DFT results

PBEsol gives orthorhombic GaZnAu₆ (Cmmm) (+0.75% shear strain between [010] and [100]) a density of states within about 0.2 eV of the Fermi level of 0.290 states/eV per atom, an energy relative to the unstrained cell of 0.139 meV/atom and a shear stress of 0.343 GPa.
r2SCAN+rVV10 gives monoclinic ordered Sc₂P₀.₅As₀.₅Bi (P2/m) (-2% biaxial strain in the (010) plane) a density of states within about 0.2 eV of the Fermi level of 0.204 states/eV per atom.
LDA (VWN) predicts that tetragonal zirconium tritelluride (P4/mmm) (remark: doubtful) has a density of states within about 0.2 eV of the Fermi level of 1.011 states/eV per atom and a mean Fermi velocity of 4.192 10⁵ m/s.
r2SCAN predicts that Ti3Mo4 (I4/mmm) (-1.6% biaxial strain in the (001) plane) has a density of states within about 0.2 eV of the Fermi level of 0.970 states/eV per atom, an energy relative to the unstrained cell of 9.461 meV/atom and a mean in-plane stress, positive in tension of -5.955 GPa.
optPBE-vdW predicts that monoclinic B₃AlN₃Sb (Pm) has a density of states within about 0.2 eV of the Fermi level of 0.144 states/eV per atom.
HSE06 gives cubic CuFe₇ (Fm3̄m) a density of states within about 0.2 eV of the Fermi level of 0.541 states/eV per atom, a spin polarisation near the Fermi level of -55.03 % and a largest spin moment on one atom of 3.186 μB.
PBEsol predicts that tetragonal Ga₅N₄P (I4̄m2) (+0.5% biaxial strain in the (001) plane) has a density of states within about 0.2 eV of the Fermi level of 0.048 states/eV per atom, an energy relative to the unstrained cell of 0.335 meV/atom and a mean in-plane stress, positive in tension of 0.999 GPa.
MS-B86bl gives C40 titanium disilicide (-1% biaxial strain in the (10-10) plane) a density of states within about 0.2 eV of the Fermi level of 0.376 states/eV per atom.
rev-vdW-DF2 predicts that monoclinic PtTaS₂Se₂ (P2/m) (at 4 GPa) has a density of states within about 0.2 eV of the Fermi level of 0.571 states/eV per atom.
HSE06 predicts that trigonal Nb₅ZrC₄ (P3m1) has a density of states within about 0.2 eV of the Fermi level of 0.416 states/eV per atom.
TM gives β′-RuTa (-0.5% biaxial strain in the (100) plane) a density of states within about 0.2 eV of the Fermi level of 0.979 states/eV per atom, a mean Fermi velocity of 4.837 10⁵ m/s, an energy relative to the unstrained cell of 1.050 meV/atom and a mean in-plane stress, positive in tension of -1.987 GPa.
LDA gives trigonal ordered Hf₀.₅Zr₀.₅S₁.₅Te₀.₅ (P3m1) a density of states within about 0.2 eV of the Fermi level of 0.269 states/eV per atom.
v2-sregTM predicts that HfAgZn2 (Fm-3m) has a density of states within about 0.2 eV of the Fermi level of 0.452 states/eV per atom and a mean Fermi velocity of 5.362 10⁵ m/s.
r2SCAN gives eta2-CuAl (+1.5% biaxial strain in the (001) plane) a density of states within about 0.2 eV of the Fermi level of 0.197 states/eV per atom, an energy relative to the unstrained cell of 4.279 meV/atom and a mean in-plane stress, positive in tension of 3.501 GPa.
PBEsol predicts that trigonal Hg₂PbTe₃ (P3̄m1) has a density of states within about 0.2 eV of the Fermi level of 0.358 states/eV per atom, a shear modulus (Hill average) of 18.54 GPa, a Young's modulus (Hill average) of 49.84 GPa, an elastic constant C11 of 76.42 GPa, an elastic constant C12 of 40.79 GPa and an elastic constant C13 of 43.50 GPa.
TPSS gives tetragonal CuBa₂F₆ (I4/mmm) a density of states within about 0.2 eV of the Fermi level of 0.094 states/eV per atom, a spin polarisation near the Fermi level of -99.99 % and a largest spin moment on one atom of 0.728 μB.
LDA predicts that Mo2RhCo (P4/mmm) (remark: doubtful: the average over energy may be far from the value at the Fermi level itself, and can even change the other way) has a density of states within about 0.2 eV of the Fermi level of 0.662 states/eV per atom.
r2SCAN predicts that monoclinic ordered Hf₀.₅Ti₀.₅CrN (Pm) (+0.75% shear strain between [100] and [010]) has a density of states within about 0.2 eV of the Fermi level of 0.324 states/eV per atom, a spin polarisation near the Fermi level of -28.64 % and a largest spin moment on one atom of 1.601 μB.
HSE06 predicts that Pt4CuAl3 (P2/m) has a density of states within about 0.2 eV of the Fermi level of 0.217 states/eV per atom, a shear modulus (Hill average) of 73.90 GPa, a Young's modulus (Hill average) of 197.4 GPa, a Poisson's ratio (Hill average) of 0.336, a longitudinal speed of sound in a polycrystal of 4.688 km/s and a transverse speed of sound in a polycrystal of 2.331 km/s.
PBEsol predicts that monoclinic NiBa₂I (P2₁/m) (on the lattice of Sr2NiI) has a density of states within about 0.2 eV of the Fermi level of 0.777 states/eV per atom.
vdW-DF3-opt1 gives rhombohedral AgPd₄ (R3̄m) a density of states within about 0.2 eV of the Fermi level of 1.673 states/eV per atom.
OFR2 predicts that rhombohedral CuGdO₃ (R3̄c) has a density of states within about 0.2 eV of the Fermi level of 0.243 states/eV per atom, a spin polarisation near the Fermi level of -2.08 % and a largest spin moment on one atom of 6.652 μB.
r2SCAN gives CaCu6As2 (P4/mmm) a density of states within about 0.2 eV of the Fermi level of 0.300 states/eV per atom.
PBEsol predicts that orthorhombic Ni₃Co₄Pt (Pmm2) (-2% biaxial strain in the (010) plane) has a density of states within about 0.2 eV of the Fermi level of 1.065 states/eV per atom, a spin polarisation near the Fermi level of -67.40 %, a largest spin moment on one atom of 1.764 μB, an energy relative to the unstrained cell of 9.290 meV/atom and a mean in-plane stress, positive in tension of -7.237 GPa.